Computed values

amorphous InGaZnO4 of low density (4.75 g/cm³), 10 non-hydroxyl O atoms (those within 4 Å of the defect) at interstitial H (charge -1; as a hydroxyl; nearest metals Zn at 2.6 Å, In at 2.8 Å, In at 2.8 Å, Zn at 2.9 Å and Zn at 3.1 Å) by r2SCAN (remark: not checked against measurements; a learned potential made the glass; it may ionize in a larger cell; metals trap two of the electrons, and in HSE06 such forms are almost never as stable as charge +1; without the cell's charged background, about 0.2 eV higher per unit of positive charge) => initial-state ⟨E<sub>B</sub>(defect) − E<sub>B</sub>(no defect)⟩ for the O 1s level of the same atoms -0.16 eV